| Formula | Symmetry | Theory | Result |
|---|---|---|---|
| Sc₂MgAl | P4/mmm, #123 | DFT-r2SCAN | ⟨q_Bader⟩(Sc) 1.07 e; ⟨q_Bader⟩(Mg) -0.53 e; ⟨q_Bader⟩(Al) -1.61 e |
| Ta₅Ge₃B | P6₃/mcm, #193 | DFT-r2SCAN | ⟨q_Bader⟩(Ta) 1.02 e; ⟨q_Bader⟩(Ge) -1.21 e; ⟨q_Bader⟩(B) -1.48 e |
| Sr₂CuP₂ | C2/m, #12 | DFT-r2SCAN | ⟨q_Bader⟩(Sr) 1.40 e; ⟨q_Bader⟩(Cu) -0.07 e; ⟨q_Bader⟩(P) -1.36 e |
| ScNi₂Ge | Cmcm, #63 | DFT-r2SCAN | ⟨q_Bader⟩(Sc) 1.59 e; ⟨q_Bader⟩(Ni) -0.58 e; ⟨q_Bader⟩(Ge) -0.42 e |